DFT results

RPBE//r2SCAN+rVV10 predicts that the reaction Sn* + 4 F* + 3 NH3(g) → Sn vacancy + SnF(NH2)3(g) + 3 HF(g) at a top Sn atom (originally bonded to 5 O and 1 F) on SnO<sub>2</sub>(110) (rutile, fluorinated, F coverage 9.3 nm⁻²) (A = 1.29 nm² per surface cell) (remark: r2SCAN+rVV10 missed its lab check on which materials etch; sensitive to the slab's thickness) has a ΔE<sub>rxn</sub> per atom removed (overall reaction) of 4.14 eV.
PBEsol ΔSCF on r2SCAN+rVV10 geometries gives an F atom (bonded to Mo; F-Mo 1.84 Å; one of 2 alike) of intact adsorbed MoF6 on hydroxylated monoclinic HfO<sub>2</sub> (001) facet with 7.6 μ-OH groups per nm² (adsorption density 0.95 nm⁻²) (remark: its lab check passed, but had no case like this; at best metastable, as a reacted form is lower; less sure, as electrons probably drifted into a level that the hole pulls down) a F 1s core ionization energy (relative to the vacuum level of the surface with no adsorbate, calibrated using one experimental peak) of 690.17 eV.
r2SCAN gives a complex of a vacant Zn site and a Ga antisite on the Zn site in IGZO [P2/m] (ordered cation arrangement, net magnetization 1 μB (q = 0), 0 μB (q = -1)) (remark: one charge is never the lowest (negative U); from an extrapolated curve; such barriers missed their lab check, and real ones can be far lower) a Marcus-theory energy barrier to electron capture, initial charge 0 of 1.08 eV, a classical h⁺ capture barrier (CCD curve crossing, q<sub>initial</sub> = -1) of 0.04 eV and a non-radiative hole-capture barrier by Marcus theory, starting from charge state -1 of 0.04 eV.
rev-vdW-DF2 predicts that a 2-atom W cluster on bare Si0.5Ge0.5(100), with buckled dimers (p(2×2)) (lowest form found, including any reaction with the surface) (remark: the same calculation in r2SCAN+rVV10 missed its lab check; may include a change of the surface itself; it reacts with the surface, and a lower structure may well be missing) has a binding energy per atom relative to isolated adatoms (positive = bound) of 0.76 eV.